Q: What does r2SCAN give for monoclinic Sc6As5Te (No. 12)?
A: The nearest neighbours (Sc–As) is 2.65 Å and the nearest neighbours (Sc–Te) is 2.90 Å.

Task: estimate the HSE06 result for an orthorhombic SnWO4(010) slab (top layer half a layer of Sn, then O, from the bulk band edges).
Answer: electron affinity 3.4 eV

Task: estimate the HSE06 result for Hf on Si's site next to a vacancy of Si in alpha-quartz SiO2 (P3221) (remark: the host may rearrange around Hf_Si–v_Si(-1); Hf_Si–v_Si can rearrange into a lower defect).
Answer: binding energy (positive if they attract) (Hf_Si(0) + v_Si(-1) → Hf_Si–v_Si(-1)) 4.28 eV

Task: estimate the r2SCAN+rVV10 result for a self-trapped hole polaron in tetragonal Rb2SeI2Cl4 (No. 87).
Answer: trapping energy 0.19 eV, level above valence band 0.99 eV and distortion energy 0.80 eV

Q: What does r2SCAN with HSE06 band edges give for gallium replacing tin in half-Heusler HfNiSn?
A: The transition level above valence band (0/-1) is 0.03 eV and the transition level below conduction band (0/-1) is 0.43 eV.

Q: What does r2SCAN give for a tetragonal Pt2CuZn(101) slab (No. 139) (top layer half a layer of Pt, then Zn)?
A: The work function is 4.8 eV.

Q: What does r2SCAN+rVV10 give for a random solid solution of BxV1−xN (x = 0.933) (No. 194)?
A: The mean sizes of spin moments in atomic spheres (V) is 0.72 μB.

Q: What does r2SCAN give for GaVO2 (R-3m)?
A: The formation energy is -2.0 eV/atom.

Task: estimate the r2SCAN result for a tetragonal Li4TaO5(101) slab (No. 87) (top layer half a layer of Li, then O).
Answer: work function 5.7 eV

Q: What does r2SCAN give for a neutral Cu vacancy in 2H-CuAlO2 (P63/mmc) (Cu-rich)?
A: The formation energy is 1.1 eV.

Q: What does DD-RSH-CAM give for a calcium interstitial in cubic CaF2?
A: The emission width at 300 K (hole capture at charge +1) is 0.71 eV.

Q: What does r2SCAN+rVV10 with HSE06 band edges give for a hydrogen interstitial in orthorhombic BaB2Se4 (No. 66) (optimal growth conditions for forming the defect)?
A: The formation energy with Fermi level in mid gap is 1.78 eV.

Task: estimate the r2SCAN result for B on Be's site next to Li on Be's site in wurtzite BeO (P63mc) (remark: some electrons of B_Be–Li_Be(-4) may be the host's own; B_Be–Li_Be(-4) may not be converged).
Answer: transition level above valence band (-2/-4) 8.22 eV

Task: estimate the r2SCAN result for a hexagonal TaNbInC(10-11) slab (No. 187) (top layer Nb, then C and, on the other side, top layer In, then Ta and C).
Answer: mean surface energy 1.99 J/m² and mean tensile surface stress averaged over directions 2.1 N/m

Task: estimate the r2SCAN result for the (01-12) surface of ScInO3 (R-3) (ending in 2 O over ScIn, from the bulk band edges).
Answer: electron affinity 2.4 eV

Task: estimate the r2SCAN+rVV10 result for the (011) surface of C7H6NNaO3S2 (P212121) (ending in H over O (out of NaCHO2N), CH, O, S (out of CS), half a plane of C2H4, C (out of CS), C2HO, NaCHON (out of NaCHO2N), C and C2H2S).
Answer: outer atoms move out from slab middle (H) -0.02 Å